Computed values

bare AlN(10-10), ordered monolayer of the thiol C11H24S (R-SH → RS* + H*, R = undecyl, H* on a surface anion) by rev-vdW-DF2 (remark: not checked against measurements; a small difference, which magnifies errors) → differential reaction energy per molecule from 2.59 to 3.24 molecules/nm² (negative = favorable) -4.0 eV, differential reaction energy per molecule from 3.24 to 4.32 molecules/nm² (negative = favorable) -3.6 eV
clean RuAl(110) surface, ordered monolayer of the carboxylic acid C12H24O3 (R-COOH → RCOO* + ½ H2, R = 11-hydroxyundecyl) by BEEF-vdW on rev-vdW-DF2 geometries (remark: not checked against measurements; r2SCAN+rVV10's magnetism here may be an artefact; a small difference, which magnifies errors) → differential reaction energy per molecule from 3.19 to 3.99 molecules/nm² (negative = favorable) -1.9 eV, differential reaction energy per molecule from 3.99 to 5.32 molecules/nm² (negative = favorable) -2.5 eV